{"compound": "Ta₂N", "space_group": "P3̄1m", "system": "La impurity, chemical potentials bounded by the elemental phases or spontaneous vacancy formation, competing compounds not considered", "method": "r2SCAN meta-GGA", "remark": "this method missed its lab check", "equilibrium Ea for Ta-vacancy-assisted diffusion from the ground-state site, Ta-rich [eV]": 5.87, "equilibrium activation energy for diffusion by the Ta vacancy mechanism, relative to its most stable site (N-rich limit) [eV]": 4.32}
{"compound": "Ta₂C", "space_group": "P3̄m1", "system": "Zn impurity, chemical potentials bounded by the elemental phases or spontaneous vacancy formation, competing compounds not considered", "method": "r2SCAN meta-GGA", "remark": "this method missed its lab check", "equilibrium Ea for Ta-vacancy-assisted diffusion from the ground-state site, Ta-rich [eV]": 8.28, "equilibrium activation energy for diffusion by the Ta vacancy mechanism, relative to its most stable site (C-rich limit) [eV]": 7.19}
{"compound": "TaN", "space_group": "P6̄m2", "system": "Li impurity, chemical potentials bounded by the elemental phases or spontaneous vacancy formation, competing compounds not considered", "method": "r2SCAN meta-GGA", "remark": "this method missed its lab check; a structure wasn't relaxed in its final electronic state; this route is in doubt", "equilibrium Ea for Ta-vacancy-assisted diffusion from the ground-state site, Ta-rich [eV]": 5.66, "equilibrium activation energy for diffusion by the Ta vacancy mechanism, relative to its most stable site (N-rich limit) [eV]": 3.01}
{"compound": "TaC", "space_group": "Fm-3m", "system": "dissolved Bi, rich limits set by the pure elements or spontaneous vacancies, ignoring other compounds", "method": "PBEsol on r2SCAN geometries", "remark": "the same calculation in r2SCAN missed its lab check; this route is in doubt", "equilibrium Ea for Ta-vacancy-assisted diffusion from the ground-state site, Ta-rich [eV]": 8.30, "equilibrium activation energy for diffusion by the Ta vacancy mechanism, relative to its most stable site (C-rich limit) [eV]": 7.87}